DFT (PBEsol) run on In3P2Sb in Imm2, no. 44 finished: cell volume per atom = 28 Å³ per atom